MgO (magnesium oxide), complex of a missing O atom and Li incorporated on the Mg sublattice (VO–LiMg), charge 0, spin 1/2, about C4v symmetry, nucleus: Mg with 5 O at 2.04 to 2.12 Å, 3.12 Å from the atom with the most spin, mean of 4 alike; DFT-HSE06 (remark: the isotropic part lacks core polarization); ²⁵Mg A-tensor eigenvalue closest to zero: -11.5 MHz; ²⁵Mg A-tensor eigenvalue ranked second by absolute value: -11.5 MHz; ²⁵Mg principal hyperfine coupling constant of largest magnitude: -15.9 MHz
m-hafnium oxide, complex of Mg incorporated on the Hf sublattice and C incorporated on the O sublattice (MgHf–CO), charge -1, spin 1/2, on the O site with 3 Hf at a mean 2.08 Å, about C1 symmetry, nucleus: Mg with 6 O at 2.10 to 2.30 Å and 1 C at 2.34 Å, part of the defect, 2.34 Å from the atom with the most spin; DFT-HSE06 (remark: this charge is never the stable one; the isotropic part lacks core polarization); ²⁵Mg A-tensor eigenvalue closest to zero: -0.24 MHz; ²⁵Mg A-tensor eigenvalue ranked second by absolute value: -0.39 MHz; ²⁵Mg principal hyperfine coupling constant of largest magnitude: -1.48 MHz
theta-alumina, complex of Mg incorporated on the Al sublattice and Ga incorporated on the Al sublattice (MgAl–GaAl), charge 0, spin 1/2, on the Al site with 4 O at a mean 1.77 Å and the Al site with 6 O at a mean 1.93 Å, about C1 symmetry, nucleus: Mg with 6 O at 1.96 to 2.13 Å, part of the defect, 2.13 Å from the atom with the most spin; DFT-HSE06 (remark: HSE06, which gave the structure, may spread the hole too far; the isotropic part lacks core polarization); ²⁵Mg A-tensor eigenvalue closest to zero: 1.26 MHz; ²⁵Mg A-tensor eigenvalue ranked second by absolute value: 2.04 MHz; ²⁵Mg principal hyperfine coupling constant of largest magnitude: 2.05 MHz
α-quartz silica (No. 154), complex of Li in an interstitial position and Mg incorporated on the Si sublattice (Li<sub>i</sub>–Mg<sub>Si</sub>), charge +1, spin 1, about C2 symmetry, nucleus: Mg with 4 O at 1.87 to 1.96 Å and 1 Li at 2.58 Å, part of the defect, 1.96 Å from the atom with the most spin; DFT-HSE06 (remark: the ground state is unsure; the isotropic part lacks core polarization); ²⁵Mg A-tensor eigenvalue closest to zero: 3.14 MHz; ²⁵Mg A-tensor eigenvalue ranked second by absolute value: 3.44 MHz; ²⁵Mg principal hyperfine coupling constant of largest magnitude: 3.65 MHz